First-principles data

Crystal	Space group	Case	Method	Result	experiment
A15 SiV3	-	-	DFT (PBEsol)	a-axis lattice constant 4.651 Å; density 5.971 g/cm3; mean NN distance 2.394 Å; shortest Si–neighbor distance in the first coordination shell 2.600 Å; maximum distance from Si to its first-shell neighbors 2.600 Å	a = 4.712 Å, density 5.7 g/cm³ (A15)
MgPd3	Cmmm, No. 65	-1.2% [001] uniaxial strain	DFT (PBE)	a-axis lattice constant 5.728 Å; unit-cell parameter b 7.462 Å; c-axis lattice parameter 2.912 Å; density 9.167 g/cm3; mean NN distance 2.766 Å; shortest Mg–neighbor distance in the first coordination shell 2.766 Å	-
SnSi6C7	R3m	-	DFT (PBE)	a-axis lattice constant 3.165 Å; c-axis lattice parameter 54.62 Å; density 3.902 g/cm3; mean NN distance 1.906 Å; shortest Sn–neighbor distance in the first coordination shell 2.057 Å; maximum distance from Sn to its first-shell neighbors 2.213 Å	-
TaWTiN3	Cm	+0.5% uniaxial strain along [010]	DFT (PBE)	a-axis lattice constant 7.554 Å; unit-cell parameter b 2.915 Å; c-axis lattice parameter 5.748 Å; density 12.20 g/cm3; mean NN distance 2.166 Å; shortest Ta–neighbor distance in the first coordination shell 2.171 Å	-
CN4Zr5	R-3m, No. 166	-	DFT (PBE)	a-axis lattice constant 3.271 Å; c-axis lattice parameter 39.95 Å; density 7.055 g/cm3; mean NN distance 2.300 Å	-
HfMgZr2	Pmm2, No. 25	pressure: 4 GPa	DFT (PBEsol)	a-axis lattice constant 3.020 Å; unit-cell parameter b 5.102 Å; c-axis lattice parameter 5.428 Å; density 7.649 g/cm3; mean NN distance 3.020 Å; shortest Zr–neighbor distance in the first coordination shell 3.020 Å	-
Nb4AsP3	Pmm2	-2% biaxial strain in the (001) plane	r2SCAN meta-GGA	a-axis lattice constant 3.290 Å; unit-cell parameter b 3.307 Å; c-axis lattice parameter 11.76 Å; density 7.004 g/cm3; mean NN distance 2.530 Å; shortest Nb–neighbor distance in the first coordination shell 2.521 Å	-
ZrNiSi2	Pmn21	+0.75% biaxial strain in the (100) plane	DFT (PBEsol)	a-axis lattice constant 3.825 Å; unit-cell parameter b 5.687 Å; c-axis lattice parameter 5.216 Å; density 6.033 g/cm3; mean NN distance 2.444 Å; shortest Zr–neighbor distance in the first coordination shell 2.709 Å	-